First-principles data

When the breaking of the Si-O bond in a cluster model of SiGe, Si(GeH3)3-OH, on reaction with F⁻ in the aqueous phase (3 further explicit waters, etchant at 1 mol/L, associative path) is calculated with ωB97M-V/SMD//B3LYP-D4 (remark: this method missed its lab check), the free energy of the pre-reaction complex with respect to the isolated reactants at 25 °C is 18.3 kJ/mol, the G_rel of the 1st TS (forming Si–F bond, 25 °C, zero at separated reactants) is 44.2 kJ/mol, the ΔG_IM relative to the sum of the isolated reactants (adduct intermediate, T = 25 °C) is 30.0 kJ/mol, the Gibbs energy change from the separated reactants to transition state 2 (Si–O bond scission accompanied by 2 hydrogen transfers) at 25 °C is 85.8 kJ/mol and the free energy of the product complex with respect to the isolated reactants at 25 °C is 79.2 kJ/mol.
When a complex of substitutional In and a Ge vacancy in diamond-cubic germanium (at the measured lattice, charge -2, spin 1/2, about C2h symmetry, nucleus: Ge with 4 Ge at 2.45 to 2.48 Å, 4.16 Å from the atom with the most spin, mean of 4 alike) is calculated with r2SCAN on HSE06 geometries (remark: probably depends on the cell's size; sensitive to the k-mesh; the isotropic part lacks core polarization), the ⁷³Ge isotropic HF parameter a is -2.45 MHz and the ⁷³Ge axial hyperfine parameter b (defined by A∥ = a + 2b) is -0.75 MHz.
When a Xe atom (no bond to the surface) of reacted XeF2 (split into Xe (with no bond to the surface) and 2 × F (on Si)) on Cl–Si(111) (one Si–Cl bond per top-layer atom) (coverage 0.87 per nm²) is calculated with r2SCAN ΔSCF on r2SCAN+rVV10 geometries (remark: not checked against measurements; other products may be lower), the ΔBE(Xe 3d5/2) vs. gas-phase XeF2 (reference Xe bonded to 2 F) is -4.51 eV, the initial-state component of the Xe 3d5/2 binding energy shift with respect to Xe coordinated by 2 F atoms in gaseous XeF2 is -3.52 eV and the core-hole screening part of the Xe 3d5/2 CLS relative to Xe coordinated to 2 F in an isolated XeF2 molecule is -0.99 eV.
When [WCl2(OH)2(H2O)2] (solvent: water) (octahedral, triplet) is calculated with B3LYP-D4/C-PCM with no outer waters, the bond distance between W and Cl is 2.436 angstrom, the W–OH distance is 1.924 angstrom and the W–OH₂ distance is 2.196 angstrom.
We ran HSE06 on r2SCAN geometries on an O atom (bonded to 4 In; 2.55 Å from the defect) at interstitial H (charge +1; as a hydroxyl; nearest metals In at 2.4 Å, In at 2.6 Å, In at 2.7 Å, In at 2.9 Å and In at 3.0 Å) in a-In2O3 (remark: such values missed their lab check; a learned potential made the glass) and found that its ¹⁷O quadrupole coupling constant (C_Q) is -1.63 MHz.
When an O atom (bonded to 1 In and 3 Ga; 3.22 Å from the defect) at interstitial H (charge -1; as a hydroxyl; nearest metals Ga at 2.5 Å, Ga at 2.5 Å, Ga at 2.7 Å, Ga at 2.9 Å and Zn at 2.9 Å) in amorphous In-Ga-Zn oxide (In:Ga:Zn = 1:4:1) is calculated with LAK on r2SCAN geometries (remark: such values missed their lab check; a learned potential made the glass; metals trap two of the electrons, and in HSE06 such forms are almost never as stable as charge +1; includes a lasting rearrangement of the glass), the ¹⁷O quadrupole coupling constant (C_Q) is 3.32 MHz.
We ran PBEsol ΔSCF on r2SCAN geometries on a complex of B replacing Ga and Li replacing Ga in wurtzite gallium nitride (charge -2, atom: B with 4 N at 1.55 to 1.71 Å, part of the defect) (remark: such values missed their lab check, which had only other elements) and found that its B 1s core-level binding energy shift relative to substitutional B on the Ga site in charge state 0 is -0.99 eV.
We ran ωB97X-D3(BJ) on the gas-phase protolysis WOCl4 + HBr → WOBrCl3 + HCl and found that its newly formed W–Br bond distance in product 1 is 2.43 angstrom, its W–Br Mayer bond order in the first product (new bond) is 1.09, its q_Hirshfeld(W) in product 1 is 0.66 e, its length of the newly formed H–Cl bond in the second product is 1.28 angstrom and its H–Cl Mayer bond order in the second product (new bond) is 0.99.